DFT results

When phosphorus atoms randomly occupying cobalt lattice sites in Co (P63/mmc) (6.2 per 100 lattice sites, begun with parallel moments, atoms at rest, averaged over directions, two spin channels in parallel) is calculated with r2SCAN + Kubo-Greenwood on PBEsol geometries (remark: not checked against measurements; spin mixing could raise it; functionals differ widely on it; this functional tends to overestimate metals' moments), the residual resistivity ρ0 is 61.4 micro-ohm cm and the residual resistivity per unit defect concentration is 9.8 μΩ cm per % of sites.
We ran PBE0-D3(BJ) on the gas-phase reaction TiCp2(OiPr)2 → TiCp2(OiPr) + OiPr (remark: not checked against measurements) and found that its bond dissociation enthalpy at 298 K is 262.3 kJ/mol and its ΔS of reaction at T = 298 K and p = 1 bar is 213 J/(mol K).
We ran ωB97X-D3(BJ) on gaseous Ir(MeCp)(chd)⁺ (doublet, cation of: (1,3-cyclohexadiene)(methylcyclopentadienyl)iridium) and found that its Hirshfeld charge of the iridium atom is 0.28 e, its Hirshfeld charge of the methylcyclopentadienyl group is 0.38 e, its Hirshfeld charge on the 1,3-cyclohexadiene ligand is 0.35 e, its Hirshfeld Nα − Nβ for the Ir atom is 0.46, its net spin on the CH₃C₅H₄ ligand in the Hirshfeld scheme is 0.23 and its Hirshfeld spin population on the 1,3-cyclohexadiene ligand is 0.31.
We ran r2SCAN on a Ta interstitial defect (Ta_{i}) in cubic Y2O3 and found that its dNN(Ta–O) at q = +5 is 1.98 Å, its dNN(Ta–O) at q = +4 is 2.04 Å, its dNN(Ta–O) at q = +3 is 2.12 Å, its dNN(Ta–O) at q = +2 is 2.21 Å, its dNN(Ta–O) at q = +1 is 2.25 Å and its dNN(Ta–O) at q = 0 is 2.28 Å.
We ran r2SCAN on Cl substituting for Ru at the Σ7 (321)[-111] symmetric tilt grain boundary in CsCl-type RuAl (substituting on the most open Ru site, one solute atom per 1.00 nm²) (remark: not checked against measurements) and found that its solute segregation energy, referenced to a substitutional site in bulk RuAl (negative values favour segregation) is -1.64 eV.
We ran HSE06 (relaxed in HSE06) on F on O's site in amorphous In-Ga-Zn oxide (In:Ga:Zn = 1:1:4) (at an O site originally bonded to Zn at 1.99 Å, Zn at 2.03 Å, Zn at 2.04 Å, Zn at 2.09 Å, Fermi level at the conduction band minimum, against ½F2 and ½O2) (remark: a learned potential made the glass; not checked against measurements; one site in one model) and found that its defect formation energy, q = +1 is -0.83 eV and its defect formation energy, q = -1 is 0.53 eV.
When an O atom (bonded to 1 In, 1 Ga and 2 Zn; 2.89 Å from the defect) at interstitial H (charge -1; as H on metal; nearest metals Zn at 1.6 Å, Zn at 1.7 Å, In at 2.3 Å, Ga at 3.3 Å and Zn at 3.5 Å) in low-density amorphous InGaZnO4 (5.53 g/cm³) is calculated with LAK on r2SCAN geometries (remark: such values missed their lab check; a learned potential made the glass; usually not the lowest form at this charge; the sign means little, as η is near 1), the electric quadrupole coupling constant C_Q of the O-17 nucleus is 1.59 MHz.
When the gas-phase reaction WF5(OH) → WF4(OH) + F is calculated with a collision-limit estimate on PBE0-D3(BJ) (remark: not checked against measurements), the upper-limit estimate of log10(k∞ / s⁻¹) at T = 200 °C is -32.8, the upper-limit estimate of log10(k∞ / s⁻¹) at T = 300 °C is -24.1 and the upper-limit estimate of log10(k∞ / s⁻¹) at T = 400 °C is -18.0.
When In on Si's site in diamond cubic Si (Fd-3m) (charge 0, spin 1/2, about Cs symmetry, nucleus: Si with 4 Si at 2.35 to 2.36 Å, 3.71 Å from the atom with the most spin, mean of 2 alike) is calculated with r2SCAN on HSE06 geometries (remark: the cell is far too small for this state; the isotropic part lacks core polarization), the ²⁹Si Fermi contact term is -8.12 MHz and the anisotropic ²⁹Si hyperfine constant b (A∥ = a + 2b) is -3.70 MHz.
When FE BaTiO3 (tetragonal, P4mm, (001) orientation) between the O-terminated (110) faces of two RuO2 electrodes shorted together (11 cation planes thick, ending in BaO, rutile RuO2 strained to fit the film, single domain) is calculated with RPBE on r2SCAN+rVV10 geometries (remark: not checked against measurements; an interface reacted; sensitive to spin), the internal electric field along the film normal (positive along the polarization) is -0.5 MV/cm.
When the oxygen dangling bond (two aluminum neighbors) with added hydrogen close to the interface of amorphous Al2O3 on single-layer MoS2 (1.7 Å into the amorphous Al2O3 from interface 1) is calculated with HSE06+D3(BJ) (remark: one site in one model; a lower structure may be missing; not checked against measurements), the binding energy (positive if bound) relative to interstitial H 6.5 Å into the amorphous Al2O3 (Fermi level at the VBM of monolayer MoS2) is 1.34 eV, the binding energy (positive if bound) relative to interstitial H 6.5 Å into the amorphous Al2O3 (Fermi level at mid-gap of monolayer MoS2) is 1.49 eV and the binding energy (positive if bound) relative to interstitial H 6.5 Å into the amorphous Al2O3 (Fermi level at the CBM of monolayer MoS2) is 1.49 eV.
We ran transition-state theory on r2SCAN+rVV10 on the etch step (*O)3Si(OH) + HCl(g) → (*O)3SiCl + H2O(g) (HCl replacing OH) on amorphous SiO2 terminated with free OH groups at 1.4 per nm² (at the Si that starts bonded to O at 1.62, O at 1.64, O at 1.64 and O at 1.66 Å, whose 1.62 Å bond breaks, 1.45 nm² cell) (remark: this method missed its lab check on barriers; one patch of a glass that a learned potential made; one site of one small amorphous model; other bonds change too; the surface is metastable, as it has a lower form) and found that its log₁₀ of the barrier-crossing rate (s⁻¹ per free site) from the gas phase at 25 °C and 1 Torr is -12.1, its log₁₀ of the barrier-crossing rate (s⁻¹ per free site) from the gas phase at 250 °C and 1 Torr is -6.1, its log₁₀ of the barrier-crossing rate (s⁻¹ per free site) from the gas phase at 600 °C and 1 Torr is -2.8, its log10(k/s⁻¹) for barrier crossing from the adsorbed state at 25 °C is -8.0, its log10(k/s⁻¹) for barrier crossing from the adsorbed state at 250 °C is 0.4 and its log10(k/s⁻¹) for barrier crossing from the adsorbed state at 600 °C is 4.9.